Calculated properties

o-Hf₀.₅Zr₀.₅O₂(100)/a-Al₂O₃ heterostructure, O atom (bonded to 2 Al at 1.75 to 1.84 Å and 1 Hf at 2.28 Å; 0.8 Å into the amorphous Al2O3 from the interface) in a stack / HSE06 ΔSCF (remark: atoms' shifts narrowly missed their lab check; one small model of the interface; the alloy is an ordered stand-in; includes this model's interface dipole) / ΔBE(O 1s) vs. the o-Hf₀.₅Zr₀.₅O₂ interior mean 0.48 eV
C (Fd-3m), N on C's site, neutral, 1 unpaired electron, 1e20 defects/cm³ / PBEsol (partly with r²SCAN force constants) + T-matrix and Boltzmann transport (remark: the same calculation in r2SCAN missed its lab check; leaves out scattering by the defect's spin or reorientation; from a small supercell, whose images affect the defect strongly) / mean phonon-defect scattering rate τ⁻¹ at a frequency of 4 THz 0.10 ns⁻¹ / mean phonon-defect scattering rate τ⁻¹ at a frequency of 6 THz 0.56 ns⁻¹ / mean phonon-defect scattering rate τ⁻¹ at a frequency of 8 THz 2.1 ns⁻¹ / mean phonon-defect scattering rate τ⁻¹ at a frequency of 12 THz 19 ns⁻¹ / mean phonon-defect scattering rate τ⁻¹ at a frequency of 16 THz 74 ns⁻¹ / mean phonon-defect scattering rate τ⁻¹ at a frequency of 24 THz 61 ns⁻¹